Calculated properties

[r2SCAN on HSE06 geometries] zinc-blende SiGe in F-43m, interstitial C, an ordered alloy, charge -1, spin 1/2, about Cs symmetry, nucleus: Ge with 4 Si at 2.37 to 2.40 Å, 3.72 Å from the atom with the most spin, mean of 2 alike (remark: the isotropic part lacks core polarization): ⁷³Ge Fermi contact hyperfine interaction = -13.4 MHz, ⁷³Ge anisotropic hf coupling A_aniso (A∥ = A_iso + 2A_aniso) = -1.29 MHz
[r2SCAN on HSE06 geometries] diamond-cubic Ge in Fd-3m, vacancy of Ge next to a vacancy of Ge, at the measured lattice, charge -3, spin 1/2, about C1 symmetry, nucleus: Ge with 3 Ge at 2.49 to 2.53 Å, 4.28 Å from the atom with the most spin (remark: probably depends on the cell's size; sensitive to the k-mesh; rough, as it's sensitive to the k-mesh; the isotropic part lacks core polarization): ⁷³Ge Fermi contact hyperfine interaction = -10.3 MHz, ⁷³Ge anisotropic hf coupling A_aniso (A∥ = A_iso + 2A_aniso) = -1.01 MHz
[r2SCAN on HSE06 geometries] rutile germania in P4₂/mnm, no. 136, vacancy–vacancy complex (V_Ge–V_O), charge -1, spin 1/2, about Cs symmetry, nucleus: Ge with 6 O at 1.74 to 1.96 Å, 1.91 Å from the atom with the most spin (remark: the isotropic part lacks core polarization): ⁷³Ge Fermi contact hyperfine interaction = 10.7 MHz, ⁷³Ge anisotropic hf coupling A_aniso (A∥ = A_iso + 2A_aniso) = 0.34 MHz